Rh2CoFe5 (I4/mmm), under biaxial strain of -0.75% in the (001) plane by r2SCAN -> net spin moment 2.33 Bohr magnetons per atom
C14H16Cu2N8S4 (P-1), external pressure of 1.5 GPa by r2SCAN+D3(BJ) -> net spin moment 0.05 Bohr magnetons per atom